DFT results

formula, system, functional, remark, only stable charge state within the gap of amorphous InGa₃Zn₂O₈ [e]
interstitial H near the interface of amorphous HfO2 on amorphous InGa3Zn2O8, "3.8 Å into the amorphous HfO2 from interface 2, bonded to 1 O at charge +1, bonded to 3 Hf at charge -1", TASK, one site in one model; shallow levels aren't counted, 1
W on Ga's site near the interface of amorphous Al2O3 on amorphous InGa3Zn2O8, 0.6 Å into the amorphous InGa3Zn2O8 from interface 1, HSE, one site in one model; shallow levels aren't counted; includes a wider rearrangement of the stack, 3